Simulation summary

## tetragonal molybdenum monoboride, (100) face, 6.2 Å thick layer
HSE12s results
remark: doubtful: it includes the strain energy of another functional's geometry
surface energy: 4.10 J/m2

## WSnS2Se2 [P-6m2], In substituting for Sn, 1 in 4
BEEF-vdW results
remark: doubtful: it relaxed to a cell whose proportions differ from the given one's by over 8%
substitution energy: -0.03 eV

## Sn2Ge7Si7 [Pm, no. 6], Al_Sn (next to 3 Ge and 1 Si), 1 in every 4 substituted
LDA results
remark: doubtful: it includes the strain energy of another functional's geometry
substitution energy: -0.14 eV

## BaSn2O3 [Pca21]
PBEsol results
calculated widest gap near the Fermi level: 1.386 eV
calculated gap between filled and empty levels: 1.386 eV

## MgGd3AlS7 [P63, no. 173]
PBEsol results
largest spin moment on one atom: 6.925 μB

## Li2CaAg2P2 [R-3m, no. 166]
r²SCAN results
volume: 17.5 Å³/atom

## Ta10Nb, (001) film, about 7 Å thick ({510} on the underlying cubic axes), with V for the outermost Ta
r²SCAN results
density of states within about 0.2 eV of the Fermi level: 0.978 states/eV per atom

## Sc2MnTeO8 [Cmmm], Se substituting for Te, 1 in 4
r²SCAN results
substitution energy: 2.83 eV

## Ta2V3Co [R-3m, no. 166]
LDA results
density of states within about 0.4 eV of the Fermi level: 1.126 states/eV per atom

## bixbyite In2O3 [Ia-3], As substituting for In (site 1 of 2), 1 in 16
r²SCAN results
lattice constant a: 10.15 Å
mean distance from the doped site to its 6 nearest neighbours: 2.152 Å
change in volume per atom: -0.102 %

## ScInN2 [P3m1], (11-20) surface, 8.9 Å film
N12 results
remark: doubtful: it includes the strain energy of another functional's geometry
surface energy: 1.41 J/m2

## K2Pb2AsSb [P3m1, no. 156]
r²SCAN results
lattice constant a: 4.453 Å
lattice constant c: 12.51 Å

## Co5GaAl4 [P4/mmm, no. 123], (110) face, 8.0 Å thick layer
LDA results
work function: 5.05 eV

## CoPtNi2Al4 [P4mm, no. 99], (110) face, 8.1 Å thick layer
PBEsol results
density of states within about 0.2 eV of the Fermi level: 0.460 states/eV per atom
spin polarisation near the Fermi level: -9.52 %
largest spin moment on one atom: 0.512 μB

## Tl2MnBr6 [Fm-3m, no. 225]
PET-OMat-S (machine-learned potential) results
formation energy: -0.89 eV/atom

## FeCoTe4 [P2/m]
rVV10 results
bulk modulus: 45 GPa